Calculated properties

DFT-r2SCAN gives calcium ferrite-type CaAl$_2$O$_4$ in Pnma (at 4 GPa) a longest distance from O to its first shell of neighbours of 1.969 Å and a change in volume of -1.851 %.
DFT-r2SCAN predicts that orthorhombic Ba$_2$In$_2$O$_5$ (-0.5% biaxial strain in the (001) plane) has a longest distance from O to its first shell of neighbours of 2.305 Å and a strain normal to the (001) plane of 0.419 %.
DFT-r2SCAN predicts that Ba4AgAuO6 in Cmcm has a longest distance from O to its first shell of neighbours of 2.119 Å.
r2SCAN+D3(BJ) gives C$_{16}$H$_6$N$_4$O$_4$ in P2$_1$ (at 1.5 GPa) a longest distance from O to its first shell of neighbours of 1.228 Å and a change in volume of -7.536 %.
DFT-r2SCAN gives Nb2O5 in Pmma (+2% biaxial strain in the (001) plane) a longest distance from O to its first shell of neighbours of 2.113 Å and a strain normal to the (001) plane of -1.116 %.
DFT-PBEsol predicts that CuFeO$_2$ in C2/m (+2.4% biaxial strain in the (001) plane) has a longest distance from O to its first shell of neighbours of 2.075 Å and a strain normal to the (001) plane of -1.240 %.
DFT-r2SCAN predicts that Sr$_2$Cu$_2$O$_5$ in Pbam has a longest distance from O to its first shell of neighbours of 2.084 Å.
DFT-r2SCAN predicts that SnSi$_2$O$_6$ in C222 (-1.2% biaxial strain in the (001) plane) has a longest distance from O to its first shell of neighbours of 1.613 Å and a strain normal to the (001) plane of 1.586 %.